Ge$_{2}$Sn$_{4}$Se$_{5}$Te [P3m1]; DFT (r2SCAN); volume 27.2 Å³/atom
Ru$_{2}$CoAl$_{4}$ [P4/mmm]; DFT-PBEsol; volume 14.0 Å³/atom
YNi$_{2}$Zn [Pmma]; DFT (LDA); density of states within about 0.2 eV of the Fermi level 0.706 states/eV per atom
IrCo$_{6}$Ag$_{5}$ [Cmmm]; DFT-PBEsol; magnetic moment 0.93 μB/atom